LiNiAsO4(001) (space group Imma) was studied in r2SCAN+U, where its surface energy equals 1.02 J m⁻².

Within DFT-r2SCAN, ThRhCd2 (space group Fm-3m) is found to have a magnetization M of 0.00 Bohr magnetons per atom.

CuPt2S4 (space group P2/m) was studied in DFT-r2SCAN, where its mass per unit volume equals 7.71 g/cc, its ΔE vs. competing phases equals -8 meV per atom and its cohesive energy equals 4.31 eV atom⁻¹.

Within Meep, on r2SCAN with the gap of G0W0 from r2SCAN, AlGeSe (space group R-3m) (gap: G0W0, wavelength: 193, period: 100, width: 30, height: 150) is found to have a polarization extinction ratio (PER) of the wire grid at 193 nm of 24.2 dB and a wire-grid transmittance T at λ = 193 nm of 35 %.

Within r2SCAN+U, K4Ni3O6 (space group C2/m) (non-spin-polarized) is found to have a calculated electronic band gap of 0.00 eV.

Within DFT-r2SCAN, Fe4Co (space group I4/mmm) is found to have a formation energy per atom of -0.11 eV atom⁻¹.

V2WCr (space group Immm) was studied in r2SCAN, intrinsic part, bands filled at 300 K, where its unconventional spin Hall conductivity (r²SCAN, spin polarisation along the spin flow) equals 130 ħ/e S/cm and its spin Hall conductivity (r2SCAN) equals -210 ħ/e S/cm.

Ba3In2Te2S4 (space group Imm2) (temperature: 900, bands: hse06, carriers: holes, doping: 19) was studied in strained cells' levels (r2SCAN, without spin-orbit coupling), where its DP constant for holes equals 1.9 eV.

double perovskite Sr2CaUO6 was studied in DFT-r2SCAN, where its formation energy per atom equals -3.39 eV atom⁻¹.

Within DFT-HSE06, ditellurium pentoxide (space group P21) is found to have a calculated minimum direct energy gap of 3.54 eV.

ZrNi3Ge2 (space group C2/m) was studied in DFT-r2SCAN (remark: the magnetic order is undecided), where its largest site-resolved magnetic moment equals 0.24 μB, its magnetization equals 0.00 T, its magnitude of the spin polarization at the Fermi level equals 0.00 % and its E(lowest non-FM order) − E(FM) equals -2 meV per magnetic atom.

Li2Cu3Ge (space group R-3m) was studied in DFT-r2SCAN, where its width of the hyperbolic energy window equals 0.00 eV, its chroma √(a*² + b*²) equals 5, its CIE L* equals 83, its a* (redness/greenness) equals 2, its CIE b* equals 4 and its smallest eigenvalue of the plasma frequency tensor equals 5.02 eV.

NbVB3(170) (space group Cmcm) was studied in DFT-r2SCAN, where its electron work function equals 4.47 eV.

SrMn2P2 (space group I4/mmm) was studied in r2SCANh, where its magnetization M equals 0.00 Bohr magnetons per atom.

Within DFT-HSE06, HfNF (space group P21/c) is found to have a highest principal lattice thermal conductivity at 300 K from the Peierls–Boltzmann equation with the HSE06 hybrid functional of 6.37 W/m-K.

TiZn2Ge (space group P4/mmm) was studied in DFT-r2SCAN, where its electron–phonon coupling constant times mean square phonon energy (r2SCAN, including any spin–orbit correction) equals 124 meV² and its logarithmically averaged phonon energy ħω_log equals 21.4 meV.

V6Cr5Ru (space group Immm) was studied in r2SCAN, with independent particles, where its extinction coefficient k of the film at 193 nm equals 2.56, its optical constant n of the film at a wavelength of 193 nm equals 0.80 and its thickness needed to block 193 nm light to OD 3 equals 44 nm.

cubic BaSnO3 (space group Pm-3m) was studied in r2SCAN with the gap of HSE06, with independent particles, where its extinction coefficient k of the film at 365 nm equals 0.15 and its optical constant n of the film at a wavelength of 365 nm equals 2.16.

calcium ferrite-type strontium indate(001) was studied in r2SCAN+rVV10, where its ionization energy equals 5.60 eV.

Hg2BeTe3(010) (space group Imm2) was studied in DFT-r2SCAN, where its surface energy equals 0.17 J m⁻².

Within DFT-HSE06, Ag2ZnSiSe2S2 (space group C2) is found to have a calculated electronic band gap of 1.84 eV.

Within DFT-r2SCAN, Zn2VIO7 (space group Pc) is found to have a mass per unit volume of 4.90 g/cc, a ΔE vs. competing phases of -7 meV per atom and a cohesive energy of 4.14 eV atom⁻¹.

Within r2SCAN+U, MnBO3 (space group C2/c) is found to have a mass per unit volume of 4.13 g/cc and a ΔE vs. competing phases of -2 meV per atom.

Sc4Bi3Te (space group Cmmm) was studied in r2SCAN, for the best-conducting or the mean polarisation (remark: above a zero of ε1 at 0.71 eV that is too damped to count), where its lowest plasmon energy (best-conducting or mean polarization) equals 15.55 eV.